Simulation summary

A sulfur-on-tin antisite (SSn) in ZrSnS<sub>3</sub> [Pnma, no. 62] was studied in r2SCAN+rVV10 with HSE06 band edges (remark: further charges may be stable), where its zero-phonon transition energy for electron capture by the q = +2 defect equals 1.12 eV, its E<sub>rel</sub> (e⁻ capture at q = +2) equals 0.67 eV, its mean phonon energy E<sub>ph</sub> for capture of an electron by the +2 charge state equals 21 meV and its classical barrier for nonradiative electron capture in the +2 charge state equals 0.07 eV.
Within HSE06, V<sub>Sc</sub>-mediated Mg<sub>Sc</sub> diffusion in bixbyite Sc<sub>2</sub>O<sub>3</sub> (4- charge state) (remark: The guest and the vacancy have formal charges of one sign, so they may repel, and be kept together only by the definition; this method missed its lab check) is found to have a 3D migration barrier of 2.37 eV.
A magnesium-on-barium antisite (MgBa) in BaMgTe<sub>2</sub> [Pnma, no. 62] (in the growth that favours it most) was studied in r2SCAN+rVV10 with HSE06 band edges, where its defect formation energy of the 0 charge state for E<sub>F</sub> at the valence band edge equals 0.58 eV.
Within RPA+ on HSE06's orbitals, migration of the silicon interstitial in bulk 2H-WSe<sub>2</sub> (neutral charge state) (remark: The program warned of gap_may_close; this method missed its lab check) is found to have a ΔE<sub>m</sub> for migration in the (0 0 1) plane of 0.96 eV.
Within r2SCAN+rVV10, the 3R-MoSe<sub>2</sub> (0001) surface (terminated by Se over Mo, from the bulk band edges) is found to have a valence band maximum below the vacuum level of 5.1 eV.
Within r²SCAN, the Ag<sub>3</sub>PS<sub>4</sub> (100) surface [Pmn2<sub>1</sub>, no. 31] (terminated by AgS over AgPS<sub>2</sub>) is found to have a half the trace of the surface stress tensor (tensile positive) of 0.1 N/m.
Within r2SCAN+rVV10 with HSE06 band edges, lead on the bismuth site (PbBi) in Bi<sub>2</sub>Te<sub>3</sub> [C2/m, no. 12] (site 4i at 0.23 0 0.69, in the growth that favours it most) is found to have a defect formation energy of the +1 charge state for E<sub>F</sub> at the valence band edge of 0.85 eV and a defect formation energy of the -1 charge state for E<sub>F</sub> at the valence band edge of 1.50 eV.
The (101) surface of ScCuAu [I4mm] (ending in Cu over Au) was studied in r²SCAN, where its work function φ equals 4.2 eV.
Fluorine on the oxygen site (FO) in orthorhombic CaSnO<sub>3</sub> (site 4c at 0.46 0.25 0.6) was studied in HSE06, where its (1+/0) charge transition level above the VBM equals 4.16 eV and its (1+/0) charge transition level below the CBM equals 0.02 eV.
The (100) surface of Ge4TeSe3 [Pmn21] (ending in Ge2Se2 over Ge2TeSe, from the bulk band edges) was studied in r2SCAN+rVV10, where its valence band maximum below the vacuum level equals 4.5 eV.
Within r2SCAN on a learned potential's paths, sulfur vacancy diffusion in In<sub>3</sub>S<sub>4</sub> [Fd-3m, no. 227] (path: the easiest) is found to have a migration energy barrier of 0.94 eV.
Na on Ca's site in CaSeO4 [I41/a] was studied in r2SCAN with HSE06 band edges, where its (0/1−) charge transition level above the VBM equals 1.41 eV and its (0/1−) charge transition level below the CBM equals 4.37 eV.
Within HSE06, N on O's site next to Sn on Hf's site in monoclinic HfO2 [P21/c] (remark: some electrons of N_O–Sn_Hf(-3) may be the host's own) is found to have a pairing energy (positive if bound) for n-type limit, E<sub>F</sub> = E<sub>c</sub> of -0.68 eV.
Within HSE06, the monoclinic BaSi<sub>2</sub>O<sub>5</sub> (001) surface (terminated by a half-occupied layer of Ba over O, from the bulk band edges) is found to have an electron affinity (EA) of -0.6 eV.
An yttrium monovacancy (VY) in spinel Y<sub>2</sub>MgS<sub>4</sub> [Fd-3m, no. 227] (in the growth that favours it most) was studied in r2SCAN with HSE06 band edges (remark: further charges may be stable), where its defect formation energy of the +3 charge state for E<sub>F</sub> at the valence band edge equals 1.02 eV, its defect formation energy of the +2 charge state for E<sub>F</sub> at the valence band edge equals 1.58 eV, its defect formation energy of the +1 charge state for E<sub>F</sub> at the valence band edge equals 2.06 eV, its defect formation energy of the 0 charge state for E<sub>F</sub> at the valence band edge equals 3.85 eV, its defect formation energy of the -1 charge state for E<sub>F</sub> at the valence band edge equals 5.33 eV and its defect formation energy of the -2 charge state for E<sub>F</sub> at the valence band edge equals 6.44 eV.
Within r2SCAN with HSE06 band edges, nitrogen on the oxygen site (NO) in Sr<sub>2</sub>Al<sub>2</sub>O<sub>5</sub> [Ima2, no. 46] (site 8c at 0.14 0.05 0.49) is found to have a zero-phonon transition energy for electron capture by the q = 0 defect of 2.60 eV, an E<sub>rel</sub> (e⁻ capture at q = 0) of 1.29 eV, a mean phonon energy E<sub>ph</sub> for capture of an electron by the 0 charge state of 61 meV, a lower limit on the Huang–Rhys factor for electron capture by a center of charge 0 of 21.1, a classical barrier for nonradiative electron capture in the 0 charge state of 0.33 eV and an emission peak energy for radiative electron capture in charge state 0 of 1.31 eV.
the Ba<sub>3</sub>Ga<sub>3</sub>N<sub>5</sub> (001) surface [C2/c, no. 15] (terminated by a half-occupied layer of Ba over N) was studied in r²SCAN, where its occupied surface-state energy relative to the VBM equals 0.20 eV, its empty surface state depth below E<sub>C</sub> equals 1.61 eV and its half the trace of the surface stress tensor (tensile positive) equals 0.5 N/m.
Within HSE06, the HfZrS<sub>6</sub> (001) surface [Pm, no. 6] (terminated by 2 S over Zr, from the bulk band edges) is found to have a valence band maximum below the vacuum level of 6.4 eV.
the Au<sub>2</sub>InSn (001) surface [Pmmn, no. 59] (terminated by Sn over 2 Au) was studied in r²SCAN, where its surface relaxation Δz of the outer Sn atoms (relative to the slab center, outward positive) equals -0.09 angstrom.
A bismuth monovacancy (VBi) in Bi<sub>3</sub>GaS<sub>6</sub> [Cmc2<sub>1</sub>, no. 36] (site 8b at 0.19 0.4 0.07, in the growth that favours it most) was studied in r2SCAN+rVV10 with HSE06 band edges (remark: further charges may be stable), where its defect formation energy of the -3 charge state for E<sub>F</sub> at the valence band edge equals 4.39 eV.
the double perovskite Ba<sub>2</sub>MnMoO<sub>6</sub> (100) surface [Fm-3m, no. 225] (terminated by MnMoO<sub>4</sub> over O, from the bulk band edges) was studied in r2SCAN+U, where its valence band maximum below the vacuum level equals 5.5 eV.
Hydrogen at an interstitial site (H<sub>i</sub>) in Ca<sub>2</sub>Mg<sub>2</sub>GeSi [P4mm, no. 99] was studied in r2SCAN with HSE06 band edges, where its (0/1−) charge transition level above the VBM equals 0.01 eV and its (0/1−) charge transition level below the CBM equals 0.48 eV.
Within HSE06, boron on the silicon site (BSi) in orthorhombic Sr<sub>2</sub>Si [Pnma, no. 62] (remark: further charges may be stable) is found to have a (2+/0) charge transition level above the VBM of 0.43 eV, a (2+/0) charge transition level below the CBM of 0.39 eV, a (0/1−) charge transition level above the VBM of 0.61 eV and a (0/1−) charge transition level below the CBM of 0.20 eV.
Carbon on the oxygen site (CO) in Ag<sub>10</sub>Si<sub>4</sub>O<sub>13</sub> [P-1, no. 2] (site 2i at 0.18 0.12 0.22) was studied in DD-RSH-CAM, where its (1+/0) charge transition level above the VBM equals 0.88 eV, its (1+/0) charge transition level below the CBM equals 1.74 eV, its (0/1−) charge transition level above the VBM equals 2.06 eV and its (0/1−) charge transition level below the CBM equals 0.55 eV.